First-principles data

formula; symmetry; functional; remark; formation energy [eV per atom]
zirconium vanadate; Pa-3; DFT-HSE06; doubtful: it includes the strain energy of another functional's geometry; -2.85